Simulation summary

At the r²SCAN molecular dynamics level, one impact of a neutral 25 eV Ar atom on Si(100)-(2×1) surface with all dimers doubly occupied by Cl (one per dimer atom) (incident along the normal, aimed at a point 0.1 Å from the middle of the widest gap between the top atoms, on a line that passes 1.90 Å from Si 1.2 Å below the top and 0.15 Å from Si 2.5 Å below the top, slab at 0 K, depths below the host's highest atom, negative above it) (remark: one trajectory, not a mean) shows a rise in potential energy 37.3 fs into the simulation of 1.17 eV, a rise in potential energy 43.4 fs into the simulation of 3.27 eV, a rise in potential energy 56.9 fs into the simulation of 13.81 eV, a rise in potential energy 102.7 fs into the simulation of 17.54 eV, a rise in potential energy 268.3 fs into the simulation of 13.87 eV and a rise in potential energy 388 fs into the simulation of 13.28 eV.
At the r²SCAN molecular dynamics level, one impact of a neutral 8 eV He atom on bare W(100) (incident along the normal, on a line that passes 0.81 Å from W at the top and 1.67 Å from W 1.5 Å below the top, slab at 0 K, depths below the host's highest atom, negative above it) (remark: one trajectory, not a mean) shows a rise in potential energy 0.7 fs into the simulation of 0.02 eV, a rise in potential energy 4 fs into the simulation of 0.08 eV, a rise in potential energy 7.3 fs into the simulation of 0.23 eV, a rise in potential energy 10.7 fs into the simulation of 1.14 eV, a rise in potential energy 14.6 fs into the simulation of 5.77 eV and a rise in potential energy 15.3 fs into the simulation of 5.29 eV.
According to r²SCAN molecular dynamics, one impact of a neutral 14.3 eV Xe atom on bare Pt(111) slab (projectile launched 45° from the normal, aimed to miss one top-layer platinum atom by 1.53 Å and another by 1.54 Å, 0 K substrate, depths taken from the highest host atom, negative above it) (remark: one trajectory, not a mean) has a rise in potential energy 317.2 fs into the simulation of 2.02 eV.